First-principles data

Crystal  Symmetry  Case  Functional  Remark  Result
zincblende SiGe  F-43m  Si vacancy next to a C-for-Si substitution (V<sub>Si</sub>–C<sub>Si</sub>), an ordered alloy, charge +1, spin 1/2, about Cs symmetry, nucleus: Si with 4 Ge at 2.39 to 2.47 Å, 2.47 Å from the atom with the most spin, mean of 2 alike  DD-PBE0 on HSE06 geometries  sensitive to the k-mesh  net spin on the atom (in its Voronoi cell) 0.035 electrons
Mo(C6H6)2 adsorbed on Mo(110) precovered with 9.1 O per nm²  -  1.75 nm² cell  RPBE//rev-vdW-DF2  the same calculation in rev-vdW-DF2 missed its lab check on clean surfaces  adsorption energy (negative if bound) 0.23 eV; change in adsorption energy from the clean surface (positive if weaker) 0.40 eV
amorphous Ga2O3  -  O atom (bonded to 3 Ga; 3.95 Å from the defect) at interstitial H (charge +1; as a hydroxyl; nearest metals Ga at 2.5 Å, Ga at 2.6 Å, Ga at 2.6 Å, Ga at 3.2 Å and Ga at 3.3 Å)  LAK on r²SCAN geometries  such values missed their lab check; a learned potential made the glass  quadrupole coupling C_Q of ¹⁷O 4.36 MHz
TiHNF* → TiHN* + F* on N/Ti-terminated TiN(100)  -  -  RPBE//rev-vdW-DF2  -  activation barrier from the adsorbed reactant 1.88 eV
RuO<sub>4</sub> on Ru(10-15)  -  -  detailed balance with unit sticking on RPBE//rev-vdW-DF2  the same calculation in rev-vdW-DF2 missed its lab check on binding energies  log10 of the desorption rate constant in s⁻¹ (200 °C) -31.9; log10 of the desorption rate constant in s⁻¹ (300 °C) -23.3; log10 of the desorption rate constant in s⁻¹ (400 °C) -17.4
adsorbed NO on the clean (001) surface of C54-TiSi<sub>2</sub>  -  coverage 0.64 per nm², intact  rev-vdW-DF2  not checked against measurements; the thin slab distorts; the surface is metastable, as it has a lower form; at best metastable, as a reacted form is lower in r2SCAN+rVV10  adsorption energy (negative if bound) -3.73 eV
4H-carborundum  -  C vacancy next to antisite Si on the C sublattice (V<sub>C</sub>–Si<sub>C</sub>), 4H polytype, charge -1, spin 1/2, on the quasi-cubic site of C and the quasi-cubic site of C, about C1 symmetry, nucleus: C with 4 Si at 1.86 to 1.92 Å, 4.77 Å from the atom with the most spin  DFT-HSE06  -  isotropic ¹³C hyperfine coupling a 11.9 MHz; axial ¹³C hyperfine coupling b (A∥ = a + 2b) 3.00 MHz; net spin on the atom (in its Voronoi cell) 0.026 electrons; net s spin on the atom (in its PAW sphere) 0.002 electrons; net p spin on the atom (in its PAW sphere) 0.015 electrons
amorphous InGaZnO4 of low density (5.53 g/cm³)  -  Zn atom (bonded to 3 O and 1 H; to 5 O without the defect; 1.69 Å from the defect) at an O vacancy holding one H (charge -1; as H on metal; the missing O was bonded to 1 Ga and 3 Zn; nearest metals Zn at 2.0 Å, Ga at 2.2 Å, Zn at 2.5 Å, Zn at 2.5 Å and Zn at 2.7 Å)  DFT-r2SCAN  not checked against measurements; a learned potential made the glass; it may ionize in a larger cell; metals trap two of the electrons, and in HSE06 such forms are almost never as stable as charge +1; without the cell's charged background, about 0.2 eV higher per unit of positive charge; with the core hole its sign may differ  initial-state Zn 1s binding-energy shift (relative to its element's mean in the defect-free film) 0.59 eV; initial-state Zn 1s binding-energy shift (relative to the same atom without the defect) 0.45 eV
OH-terminated wz-CoO(0001), 5.7 bridge-bonded OH per nm², a model for cobalt's native oxide  -  reaction O-H* + Mo(NMe2)4 → O-Mo(NMe2)3* + HNMe2 (Mo(NMe2)4 = tetrakis(dimethylamido)molybdenum), 1.40 nm² cell, gas at 10 Pa  transition-state theory on optB88-vdW//r²SCAN+rVV10  not checked against measurements; this method nearly closes the oxide's gap  Arrhenius activation energy of desorption of the gaseous product (250 °C) 0.62 eV; log10 of the rate constant of desorption of the gaseous product in s⁻¹ (250 °C) 12.6
wurtzite aluminium nitride  -  Zr-for-Al substitution (Zr<sub>Al</sub>), charge +1, no free-carrier scattering, 1e20 defects/cm³, 300 K, relaxation-time approximation  HSE06 (partly with r²SCAN force constants) + T-matrix and Boltzmann transport  the same calculation in r2SCAN missed its lab check on dopants that give free carriers; the defect's scattering is probably a little low  phonon frequency (below which 50% of the heat is carried) 5.0 THz; phonon mean free path (below which 50% of the heat is carried) 99 nm
P21/c-phase HfO<sub>2</sub> with an uncompensated oxygen-vacancy concentration of 1.56% of oxygen sites  -  clamped to the polar phase's (001) plane at +2% biaxial strain, in its own lowest orientation, Hf32O63 cell  r²SCAN+rVV10  -  mean Born effective charge of Hf 5.10 e; mean Born effective charge of O -2.59 e
gas-phase reaction RhO2 → RhO + O  -  -  r²SCAN-D4//PBE0-D3(BJ)  not checked against measurements  reaction enthalpy at 298 K 449.3 kJ/mol
HF adsorbed on hydroxylated hexagonal La<sub>2</sub>O<sub>3</sub>(0001) with 10.0 OH per nm²  -  coverage 0.83 per nm², intact  RPBE-D3//r²SCAN+rVV10  not checked against measurements; one of several forms of this termination; the surface is metastable, as it has a lower form; at best metastable, as a reacted form is lower in r2SCAN+rVV10  adsorption energy (negative if bound) -0.99 eV
α-cristobalite SiO2(101) with 4.9 F per nm², after adsorbing 0.6 HF per nm²  -  removal of one surface atom as SiF4(g), 1.63 nm² cell  rev-vdW-DF2//r²SCAN+rVV10  not checked against measurements; a rebuilt layer, which a real surface needn't reach; an upper bound  removal energy (at the easiest site found, with any ligands taken from the surface) 4.65 eV
amorphous In-Ga-Zn oxide (In:Ga:Zn = 5:1:3)  -  In atom (neighbours O at 2.03, 2.05, 2.10 and 2.12 Å; nearest metal In at 3.18 Å; 2.35 Å from the defect) at an O vacancy (charge +1; the missing O was bonded to 4 In; nearest metals In at 2.0 Å, In at 2.3 Å, In at 2.4 Å, In at 2.6 Å and In at 3.7 Å)  HSE06 on r²SCAN geometries  not checked against measurements; a learned potential made the glass; it may ionize in a larger cell; this method's Ga and In couplings were 30 to 70% too small in two measured radicals; the isotropic part lacks core polarization; this form is never the stable one in HSE06  isotropic ¹¹⁵In hyperfine coupling 158 MHz; principal ¹¹⁵In hyperfine value (smallest in size) 151 MHz; principal ¹¹⁵In hyperfine value (middle in size) 153 MHz; principal ¹¹⁵In hyperfine value (largest in size) 170 MHz
gas-phase reaction [GaCl2(SH)]2 → 2 GaCl2(SH)  -  -  a collision-limit estimate on PBE0-D3(BJ)  not checked against measurements  log10 of an upper bound on the high-pressure rate constant in s⁻¹ (200 °C) 5.7; log10 of an upper bound on the high-pressure rate constant in s⁻¹ (300 °C) 8.3; log10 of an upper bound on the high-pressure rate constant in s⁻¹ (400 °C) 10.1
copper (Cu)  Fm-3m  randomly distributed Al_Cu substitutional defects, 5.8 per 100 lattice sites  DFT-PBEsol  -  density of states at the Fermi level 0.29 states/(eV atom)
an O vacancy with added N near the interface of amorphous HfO2 on amorphous InGa3Zn2O8  -  2.0 Å into the amorphous HfO2 from interface 1  DFT-HSE06  one site in one model; a metastable level; includes a wider rearrangement of the stack; this method missed its lab check  transition level above valence band of amorphous InGa3Zn2O8 (+2/+1) 2.17 eV
hydroxylated m-ZrO<sub>2</sub>(-111), bridging OH coverage 4.5 nm⁻²  -  reaction C3H9OSi* + H2O → C3H10OSi + OH* at a full inhibitor layer of (dimethylamino)trimethylsilane (bound by SiMe3(NMe2) + H* → SiC3H9* + C2H7N; 3.0 per nm²), 1.33 nm² cell, gas at 10 Pa  transition-state theory on rev-vdW-DF2//r²SCAN+rVV10  r2SCAN+rVV10 missed its lab check on layers' densities and losses; a higher saddle may lie on the way  log10 of the net rate per site in s⁻¹, ignoring competing reactions (150 °C) -1.6; log10 of the net rate per site in s⁻¹, ignoring competing reactions (250 °C) -1.3; log10 of the net rate per site in s⁻¹, ignoring competing reactions (350 °C) -1.1; log10 of the net rate per site in s⁻¹, ignoring competing reactions (450 °C) -0.9
gaseous InMe(OH)2  -  -  PBE0-D3(BJ)  -  In-C distance (centre to ligand) 2.122 Å; In-O distance (centre to ligand) 1.993 Å; intrinsic atomic orbital charge on the central In 1.26 e; Bader charge on the central In 1.60 e
vacuum-separated HfO<sub>2</sub> (110) slab containing 7 cation layers and constructed from the monoclinic structure (space group P21/c)  -  bare  r²SCAN+rVV10  not checked against measurements  mean bond length of O bound to 2 cations (at the face with the higher vacuum level) 2.01 Å; mean Bader charge of O bound to 2 cations (at the face with the higher vacuum level) -1.26 e; mean bond length of O bound to 3 cations (at the face with the higher vacuum level) 2.16 Å; mean Bader charge of O bound to 3 cations (at the face with the higher vacuum level) -1.34 e
amorphous TiO<sub>2</sub> film surface with an areal OH density of 4.1/nm²  -  reaction BuSH → SBu* + H* (by S-H scission; BuSH = butanethiol), 1.46 nm² cell, gas at 10 Pa  transition-state theory on optB88-vdW//r²SCAN+rVV10  r2SCAN+rVV10 missed its lab check on sticking probabilities; one patch of a glass that a learned potential made; with estimated vibrations  log10 of the rate constant of the reaction from the adsorbed state in s⁻¹ (250 °C) 8.2
amorphous In-Ga-Zn oxide (In:Ga:Zn = 3:1:1)  -  Ga atom (bonded to 4 O at 1.81 to 1.87 Å) (the lower in coupling of 2 such), defect-free, quenched sample 3  HSE06 on r²SCAN geometries  such values missed their lab check; a learned potential made the glass  quadrupole coupling C_Q of ⁷¹Ga -12.2 MHz
amorphous mixed oxide of indium, gallium and zinc in the atomic proportions 2:1:3  -  O atom (bonded to 1 In and 3 Zn; 3.35 Å from the defect) at interstitial H (charge +1; as a hydroxyl; nearest metals Zn at 2.3 Å, Zn at 2.3 Å, Zn at 2.7 Å, Zn at 2.7 Å and Ga at 2.8 Å)  HSE06 on r²SCAN geometries  such values missed their lab check; a learned potential made the glass  quadrupole coupling C_Q of ¹⁷O -2.97 MHz